Computed values

* zinc-blende ZnSe (space group F-43m), H_i defect, M_tot = 0 μ_B at q = +1, M_tot = 1 μ_B at q = 0: hybrid DFT (HSE06) (remark: one charge is never the lowest (negative U)) mass-weighted atomic displacement between the relaxed +1 and 0 charge states 8.24 amu^½ Å, largest shift in atomic position between the relaxed +1 and 0 charge states 2.38 Å
* perovskite SrZrO3 with 4 Zr replaced by Sn in a supercell of 8 formula units, one SQS supercell relaxed to zero stress, P-1 symmetry, apc ≤ bpc ≤ cpc, monodomain, fixed-strain response at T = 0 K: DFT-PBEsol (remark: not checked against measurements) secant permittivity along a between ±1 MV/cm 25.1, induced polarization along the a axis at E = 1 MV/cm 2.13 μC/cm², energy-storage density W at E = 1 MV/cm (E ∥ a) 1.06 J/cm³
* amorphous ternary oxide containing indium and zinc in a mole ratio of 5 to 1, O atom (bonded to 3 In and 1 Zn; 2.53 Å from the defect) at interstitial H (charge -1; as H on metal; nearest metals In at 1.9 Å, In at 2.0 Å, Zn at 2.7 Å, In at 2.9 Å and In at 3.5 Å): LAK on r²SCAN geometries (remark: such values missed their lab check; a learned potential made the glass; usually not the lowest form at this charge; includes a lasting rearrangement of the glass) ¹⁷O C_Q -1.96 MHz
* freestanding ZrO2 membrane with (100) faces and 8 cation layers, derived from the tetragonal P42/nmc polymorph, reference cell for hkl: 3.6 × 3.6 × 5.2 Å, adsorbate loading per face: 1 NH3 per 37 Å²: one-shot HSE06 on r²SCAN+rVV10 orbitals and geometries (remark: not checked against measurements; it may have no barrier to the lower form; sensitive to the arrangement of H; only metastable; the k-mesh can miss a band edge) average ionization potential of the two surfaces 6.36 eV, Eea averaged over the two sides 1.28 eV, calculated bandgap (counting any surface states) 5.07 eV
* non-crystalline In–Ga–Zn oxide with [In]:[Ga]:[Zn] = 4:1:1, 48 In atoms, quenched sample no. 6, free of defects: LAK on r²SCAN geometries (remark: such values missed their lab check, which had only other elements; a learned potential made the glass) absolute indium-115 quadrupolar coupling C_Q averaged over all indium atoms 211 MHz, ¹¹⁵In QCC C_Q (mean magnitude over the 18 atoms with an oxygen coordination number of 5) 251 MHz, ¹¹⁵In QCC C_Q (mean magnitude over the 27 atoms with an oxygen coordination number of 6) 182 MHz
* Cl-covered Ge(110), neutral In atom on Ge's site, 1.36 nm² cell: r²SCAN+rVV10 (remark: this method missed its lab check; includes the strain of a crowded layer) surface segregation energy from the 6th atomic layer, negative if favorable -0.38 eV, segregation energy from the sixth atomic layer to the second atomic layer, negative if favourable -0.07 eV, E(layer 3) − E(layer 6) -0.07 eV, ΔE_seg (L6 → L4), <0 favourable -0.06 eV, E_seg, layer 6 → top layer, with loss of that site's Cl as ½ Cl2 (negative for favourable segregation) 0.93 eV
* reactant complex of the gas-phase oxidative addition Rh(EtCp)(CO) + HI → RhH(EtCp)I(CO), spin singlet: PW6B95-D3(BJ)//ωB97X-D3(BJ) (remark: not checked against measurements) H − H(separated reactants) at 298 K -93.4 kJ/mol
* interstitial O atom in the vicinity of the a-Al2O3/a-InGaZnO4 interface, 1.5 Å into the amorphous InGaZnO4 from interface 2, bonded to 1 In + 2 O at charge +2, bonded to 1 Al + 1 Ga + 1 In + 1 Zn at charge -2, Fermi level at the VBM of amorphous InGaZnO4, against O2 molecules: HISS (remark: one site in one model; its depth differs with its charge; not checked against measurements) E^f (q = -1) 3.52 eV